According to MACE-MPA-0 (machine-learned potential), intermetallic La2Rh3Au (space group R-3m) has a bulk modulus of 116 GPa. According to DFT-PBEsol, ordered Ni5Si0.5Ge0.5 (space group P-1) has a net moment of 0.08 μB per atom. At the TM level, intermetallic Mo3Ni (space group Pm-3n) shows an energy of formation of 0.06 eV per atom. According to DFT (LDA), ordered In0.25Al0.75P0.75Sb0.25 (space group Pmm2) (ε_biax = -1.5% in the (001) plane) has a volume of 22.7 Å³ per atom. According to DFT-HSE06, ordered Hf0.5Ti1.5Zn (space group P-3m1) (at the lattice parameters of HfTi3Al2) has a calculated band gap of 0.00 eV. According to DFT-r2SCAN, intermetallic TiCo2Pt (space group Cmmm) (remark: doubtful) has a net moment of 0.46 μB per atom. At the WC level, the rubidium gold chloride Rb2AuCl (space group Cmcm) (remark: without LO-TO splitting) shows a top optical phonon of 156 cm⁻¹. At the DFT-r2SCAN level, intermetallic Sc3Ag2Al (space group P-3m1) shows a volume of 19.8 Å³ per atom.